Calculations on a Pb-on-Zn substitution (Pb_Zn) in SeZn (total magnetization (μB): 0 for q = +2, 1 for q = +1) with hybrid DFT (HSE06) (remark: such values missed their lab check) yield an emission width at 0 K (electron capture at charge +2) of 0.24 eV.

Calculations on a regular Al-Sn bond near the interface of amorphous Al2O3 on SnO(001) (0.7 Å into the SnO from interface 1, total charge 0, reaction: Al-Sn + HF → Al-F + H-Sn) with r²SCAN+rVV10 + transition-state theory with a kT/h prefactor (remark: one path at one site in one model; may include a change elsewhere in the stack; more than one step, with one saddle converged; not checked against measurements) yield a log10 of the zero-point-corrected forward rate per second (at 125 °C) of -6.5 and a log10 of the zero-point-corrected forward rate per second (at 400 °C) of 1.7.

Calculations on intact adsorbed C2H2 on O(2×2)/Ru(0001) surface with hcp-site O at 1/4 ML coverage (surface coverage 0.99 nm⁻²) with r²SCAN on r²SCAN+rVV10 geometries yield a work function with the adsorbate of 4.91 eV.

With r²SCAN+rVV10, we obtain for AlN(0001) carrying 0.75 F per outermost Al atom, with 4.0 N/nm² each replaced by 3 F (surface area of 1.00 nm² per cell) (remark: a rebuilt layer, which a real surface needn't reach; the polar slab has an unscreened field) a mean Bader charge before the modification (lifted surface Al bonded to 3 F of the added atoms) of 2.53 e, a mean Bader charge after the modification (lifted surface Al bonded to 3 F of the added atoms) of 2.64 e, a mean length of the intact back bonds to F before the modification (lifted surface Al bonded to 3 F of the added atoms) of 1.834 Å and a mean length of the intact back bonds to F after the modification (lifted surface Al bonded to 3 F of the added atoms) of 1.838 Å.

With HSE06 (relaxed in HSE06) + transition-state theory with r²SCAN prefactors, we obtain for interstitial O in amorphous InGaZnO4 (cooled at 3 K/ps) (mean over sites) (remark: a learned potential made the glass; not checked against measurements; it may sooner change its charge at some sites; a lower hop is often missed) a log10 of the lowest-barrier hop's rate per second (charge -2, the spare oxide ion moves on, at 100 °C) of 2.5, a log10 of the lowest-barrier hop's rate per second (charge -2, the spare oxide ion moves on, at 250 °C) of 5.4 and a log10 of the lowest-barrier hop's rate per second (charge -2, the spare oxide ion moves on, at 400 °C) of 7.0.

Calculations on Ru(OH)* dissociation to Ru* + OH* over Al/Ru-terminated RuAl(110) with rev-vdW-DF2 (remark: this method missed its lab check) yield an activation barrier from the adsorbed reactant of 0.55 eV.

Calculations on the band of the rock of CH3 bonded to three Mo (the higher in wavenumber of 2 such; one mode per cell) at the reacting site after the step NMe2* → NMe* + CH3* (earlier: NMe2 is adsorbed alone) on bare Mo(110) (1.1 nm² cell) with r²SCAN+rVV10 (remark: such values missed their lab check in r2SCAN+rVV10; the product may have lower forms) yield a harmonic wavenumber of 577 cm-1 and a harmonic wavenumber with D in place of H of 431 cm-1.

Calculations on the aqueous cleavage of the Si-O bond of Si(OH)F2-OH by HO2⁻ (keeping its O-O bond) (microsolvated by 3 extra waters, 1 mol/L etchant, associative route) with PBE0-D3(BJ)/SMD//B3LYP-D4 (remark: this method missed its lab check; the change with temperature is unreliable) yield a log10 of the Eyring rate per bond in s⁻¹ (80 °C, 1 mol/L of etchant) of -0.1.